Computed values

Formula & Case & Functional & Remark & Result \\
\hline
vitreous SiO$_{2}$ & one Kr atom & PBE0-D3(BJ) on r²SCAN+rVV10 geometries & not checked against measurements; a learned potential made the glass & barrier to permeation (highest point of the easiest path through the glass, relative to the free gas, median over 5 cells) 1.62 eV; barrier to diffusion (highest point of the easiest path through the glass, relative to the lowest site, median over 5 cells) 1.88 eV \\
aqueous conversion of [Y(NH3)(H2O)7]³⁺ (square antiprismatic, singlet) to [Y(NH3)(H2O)8]³⁺ (tricapped trigonal prismatic, singlet) & reaction balanced with liquid water & r²SCAN-D4/SMD//B3LYP-D4 with no outer waters & not checked against measurements & standard Gibbs energy change at 25 °C 15.1 kJ/mol \\
polar Pca2₁ ZrO$_{2}$ with cation-site fractions of 6.25% Gd and 6.25% Nb & σ = 0, Zr$_{28}$Gd$_{2}$Nb$_{2}$O$_{64}$ SQS (one configuration), lowest path found for P reversal of 32 f.u., no constraint on the path & PBEsol & not checked against measurements & switching barrier 25.9 meV per formula unit \\
gaseous Mo(CO)4(NH3)⁺ & doublet, cation of: amminetetracarbonylmolybdenum & ωB97X-D3(BJ) & - & Hirshfeld charge on the Mo atom 0.45 e; least positive Hirshfeld charge on one carbonyl ligand 0.05 e; most positive Hirshfeld charge on one carbonyl ligand 0.08 e; Hirshfeld charge on the ammine ligand 0.31 e; Hirshfeld spin population on the Mo atom 0.73; lowest Hirshfeld spin population on one carbonyl ligand 0.01 \\
TaF$_{4}$(AsH$_{3}$) + F channel of gas-phase TaF$_{5}$(AsH$_{3}$) dissociation & - & r²SCAN-D4//ωB97X-D3(BJ) & not checked against measurements & bond dissociation energy at 0 K 6.26 eV \\
free pair of neutral niobium and palladium atoms & energies in the center-of-mass system, collision at zero impact parameter, lowest state found & scalar-relativistic r²SCAN & not checked against measurements & distance of closest approach (at 1 eV) 1.784 Å; distance of closest approach (at 3 eV) 1.709 Å; distance of closest approach (at 10 eV) 1.560 Å; distance of closest approach (at 30 eV) 1.371 Å; distance of closest approach (at 100 eV) 1.132 Å; distance of closest approach (at 300 eV) 0.911 Å \\
the aqueous cleavage of the Si-Si bond of SiH(SiH3)(OH)-SiH3 (a cluster model of silicon) by F⁻ & 3 further explicit waters, etchant at 1 mol/L, associative path & DLPNO-CCSD(T)/CBS//B3LYP-D4 plus ωB97M-V/SMD solvation & this method missed its lab check; no saddle was found, so a constrained structure stands in for it & Gibbs energy of the second transition state relative to the separated reactants (Si-Si breaks, 25 °C) 63.8 kJ/mol \\
adsorbate-free Si(100) with buckled Si-Si dimers in a p(2×2) arrangement & surface Si atom (bonded to 3 Si, and to Ta of the adsorbate; 0.3 Å below the adsorbate-free surface's top heavy atom) beside intact adsorbed TaF5, adsorbate coverage of 0.85 per nm² & r²SCAN+rVV10 & partly dissociated, with a bond stretched by over 18% & shortest bond length Si-Si 2.34 Å; longest bond length Si-Si 2.37 Å; bond length Si-Ta (to the adsorbate) 2.70 Å \\